Crystal & Space group & System & Method & Remark & Result \\
\hline
InGaZnO$_4$ in the amorphous phase & - & O atom (neighbours Zn at 1.96 Å (which has 4 O), Ga at 2.03 Å (5 O), In at 2.13 Å (5 O), In at 2.29 Å (6 O); 2.71 Å from the defect) at an O vacancy (charge +2; the missing O was bonded to 1 In, 1 Ga and 2 Zn; nearest metals Zn at 2.2 Å, Zn at 2.4 Å, In at 2.4 Å, Ga at 3.0 Å and In at 3.6 Å), smeared by 1 eV, energy axis anchored to the peak position measured for ZnO & r²SCAN with half a core hole & not checked against measurements; a learned potential made the glass; includes a lasting rearrangement of the glass & O K-edge absorption intensity at the top of peak 1 of 3 (as a cross section) 1.17 Mb; O K-edge XAS peak cross-section (peak 2 of 3) 0.65 Mb; absolute height of the 3rd of 3 oxygen K-edge absorption peaks 0.74 Mb \\
alpha-quartz silica & P3$_2$21 & Ag$_{i}$ defect, charge +2, spin 1/2, about C2 symmetry, nucleus: Si with 4 O at 1.59 to 1.66 Å, 3.36 Å from the atom with the most spin, mean of 2 alike & r²SCAN on HSE06 geometries & the isotropic part lacks core polarization & Fermi-contact hyperfine coupling a for silicon-29 2.95 MHz; axial spin-dipolar term b of the ²⁹Si A-tensor (A∥ = a$_{iso}$ + 2b) -0.25 MHz \\